DFT results

| formula | space group | method | result |
|---|---|---|---|
| ErIr2B2 | Fddd | DFT-PBE | elastic shear modulus 50.9 GPa; modulus of elasticity in tension 141 GPa |
| Hf(AsO4)Cl | P-1 | DFT (r2SCAN) | magnetization M 0.0 μB per atom |
| HgPdS2 | P21/c | DD-r²SCANH with spin-orbit coupling | DD-r2SCANH minimum direct gap minus fundamental gap 0.36 eV |
| RbSrBi | P-62m | r²SCAN+rVV10 | ρ 4.95 g/cm3; E_coh 2.56 eV per atom |
| CsU2Se6 | Immm | DFT (r2SCAN) | cell volume per atom 30 Å³ per atom |
| YOCl | R-3m | hybrid DFT (HSE06) | theoretical bandgap energy 5.8 eV |
| Sb8Te3 | R-3m | DFT-PBE | ρ 6.28 g/cm3; decomposition energy ΔE_d (compound minus competing phases) 2 meV atom⁻¹; E_coh 2.67 eV per atom; N(E_F) 0.069 per eV per atom |
| NaPd2P2 | I4/mmm | DFT (r2SCAN) | ρ 6.11 g/cm3; decomposition energy ΔE_d (compound minus competing phases) -29 meV atom⁻¹; E_coh 3.79 eV per atom; N(E_F) 0.43 per eV per atom |